Within r2SCAN, the Sc2Fe2RuAl(1 0 1) surface (Cmcm) is found to have a surface energy of 1.9 J/m².
Within r2SCAN, the Sc2InGa2(2 1 0) surface (P4/mbm) is found to have a surface energy of 1.3 J/m².
Within r2SCAN+rVV10, the Sn2SeS(10-14) surface (R3m) is found to have a surface energy of 0.4 J/m².
The (111) surface of TaW2Mo (Fm-3m) was studied in r2SCAN, where its surface energy equals 3.6 J/m².
the Pb2AlNbO6(02-21) surface (Fm-3m) was studied in r2SCAN, where its surface energy equals 1.0 J/m².
the K3Gd3O5NH(2 0 -1) surface (C2/m) was studied in r2SCAN (remark: may be polar), where its surface energy equals 0.7 J/m².
The (110) surface of C16H17O2N (P21) was studied in r2SCAN+D4, where its surface energy equals 0.1 J/m².
the tetraarsenic tetrasulfide(1 0 1) surface (C2/c) was studied in r2SCAN+rVV10, where its surface energy equals 0.2 J/m².
Within r2SCAN, the Rh3RuO6(10-14) surface (R3) is found to have a surface energy of 1.6 J/m².
Within r2SCAN, the (100) surface of Be2SnSiP4 (I-4) is found to have a surface energy of 1.1 J/m².
the Mn2GeO6(0001) surface (P-31m) was studied in r2SCAN (remark: may be polar), where its surface energy equals 2.0 J/m².
Within r2SCAN+rVV10, the thallium perrhenate(0 1 1) surface (Pbcn) (remark: perhaps lowered by a distortion) is found to have a surface energy of 0.3 J/m².
Within r2SCAN, the V5B6(1 1 1) surface (Pmma) is found to have a surface energy of 3.3 J/m².
the K2PbSnBr2Cl4(0 0 1) surface (P1) was studied in r2SCAN+rVV10, where its surface energy equals 0.2 J/m².
Within r2SCAN, the TlBa4InTa2O12(1 0 0) surface (P4/m) is found to have a surface energy of 1.2 J/m².
Within r2SCAN, the Ba24Sb7H(BO3)8(2 0 1) surface (Cm) (remark: may be polar) is found to have a surface energy of 0.6 J/m².
Within r2SCAN, the Ta4Rh9Pt7(1 0 -1) surface (Pm) is found to have a surface energy of 2.4 J/m².
the Th2SiC(10-14) surface (R-3m) was studied in r2SCAN+rVV10, where its surface energy equals 1.1 J/m².
Within r2SCAN, the K5NaLiAl3Ge2O12(1 1 1) surface (P1) is found to have a surface energy of 0.9 J/m².
The (100) surface of La8PtUTa6O32 (P1) was studied in r2SCAN, where its surface energy equals 1.1 J/m².
Within r2SCAN, the (11-2) surface of Li3Ta8Ir8Al3Sn5 (Cm) (remark: may be polar) is found to have a surface energy of 2.3 J/m².
Within r2SCAN, the TbIr2Si2(1 1 1) surface (P4/nmm) is found to have a surface energy of 1.9 J/m².
Within r2SCAN, the MgZnAs4(0 1 1) surface (P2221) is found to have a surface energy of 0.6 J/m².
the KBa7Sc4Nb4O24(1 0 0) surface (P-43m) was studied in r2SCAN, where its surface energy equals 1.1 J/m².
Within r2SCAN+rVV10, the BaIn2Al2(0 0 1) surface (I4/mmm) is found to have a surface energy of 1.1 J/m².
the thallium(I) orthovanadate(1 0 3) surface (I-42m) was studied in r2SCAN (remark: perhaps lowered by a distortion), where its surface energy equals 0.1 J/m².
Within PBEsol, the pentatitanium trisilicide(10-12) surface (P63/mcm) is found to have a surface energy of 2.3 J/m².
Within r2SCAN, the (01-11) surface of Fe2Ga3 (P-3m1) is found to have a surface energy of 1.4 J/m².
the BaPdPtTlIn(2 0 1) surface (P4/nmm) was studied in r2SCAN, where its surface energy equals 0.7 J/m².
the Hg2CdZn2Be3Te8(1 1 0) surface (P-4) was studied in r2SCAN+rVV10, where its surface energy equals 0.4 J/m².
the Ba2Sr3O(O2)4(1 1 0) surface (I4/mmm) was studied in r2SCAN, where its surface energy equals 0.5 J/m².
Within r2SCAN, the LaCo3Pt2(10-11) surface (P6/mmm) is found to have a surface energy of 1.6 J/m².